Computed values

Cu3Au5 (space group I4/mmm) by MACE-MPA-0 (machine-learned potential) => bulk modulus B_0 134 GPa
BaCClNTe (space group P2_1/m, #11), ε_biax = +2.4% in the (100) plane by PW91 => theoretical bandgap 2.89 eV
WMoSSe3 (space group Cm), +3.6% shear strain between [010] and [100] by PBE+D3(BJ) (remark: doubtful: the k-points may have missed a band edge, or a crossing of bands) => theoretical E_g (direct) 1.278 eV
Cu2HgO4Sn (space group I-42m, #121) by PBE => cell volume per atom 14.7 Å3/atom
ideal beta-cristobalite germanium dioxide (space group Fd-3m, #227), at 1.5 GPa by PBE => theoretical bandgap 2.77 eV [experiment: GeO2 (rutile, P42/mnm) at ambient pressure: optical gap = 5.35 eV (direct-allowed transition)]
FeSbV (space group F-43m, #216), lattice fixed to that of NbFeSb by PBE+U (remark: doubtful) => magnetic moment per atom 0.02 Bohr magnetons per atom
Sn3SiTe8 (space group P-3m1) by HSE06 => theoretical bandgap 0.00 eV
ordered Hf0.25Zr0.25Ti0.5Se2 (space group P3m1, #156) by r2SCAN+D3(BJ) => enthalpy of formation -1.42 eV per atom
NdO6PbTaZn (space group F-43m, #216) by LAK => cell volume per atom 13.1 Å3/atom
HgIPZn (space group Pmm2, #25), ε_biax = +1% in the (001) plane by PBEsol => cell volume per atom 28.3 Å3/atom
GeSiTa (space group F222, #22) by PBE => N(E) within ~0.2 eV of E_F 0.337 states/eV per atom
α-SnO (space group P4/nmm), +3% biaxial strain in the (001) plane by PBE+D3(BJ) => length of lattice vector a 3.954 Å, calculated density 6.169 g/cm^3, average nearest-neighbor distance 2.273 Å, minimum distance from O to its nearest neighbors 2.273 Å, longest O–neighbour distance in the first coordination sphere 2.273 Å [experiment: unstrained SnO (litharge type (B10), P4/nmm): a = 3.796 Å; unstrained SnO (tetragonal, P4/nmm): density = 6.446 g/cm³ (273 K)]